Simulation summary

## NiB in C2/c, aluminum incorporated on the boron sublattice, 1 in 16
r²SCAN results
cell length a: 4.197 Å
lattice parameter b: 4.197 Å
unit-cell parameter c: 7.754 Å
mean dopant–neighbour distance over the 2 closest atoms: 2.102 Å
relative change in mean atomic volume: 3.844 %